DFT results

Calculations on a complex of an interstitial fluorine atom and a substitutional sulfur impurity at the oxygen site in monoclinic HfO2 (space group P2_1/c, monoclinic) (charge 0, spin 1/2, on the O site with 3 Hf at a mean 2.08 Å, about C1 symmetry, nucleus: Hf with 7 O at 2.04 to 2.24 Å, 4.08 Å from the atom with the most spin) with r²SCAN on HSE06 geometries (remark: this charge is never the stable one; the isotropic part lacks core polarization) yield an isotropic hyperfine coupling constant of ¹⁷⁷Hf of 12.1 MHz and a ¹⁷⁷Hf anisotropic hyperfine parameter b (A∥ = a + 2b) of 2.08 MHz.